DFT results

Task: estimate the DFT (r2SCAN) result for the recoil ejection of H from the surface of H/Si(100) at a coverage of 6.8 nm⁻² (substrate initially bare with p(2×2) buckled dimers) (kick along the outward normal to the H atom, which has 1 H-Si bond to the surface and is outermost, 1.18 nm² cell at 0 K) (remark: Bader's method divides the host's own bonds unreliably).
Answer: pre-recoil average Bader net charge of the silicon atoms bonded to it 0.61 e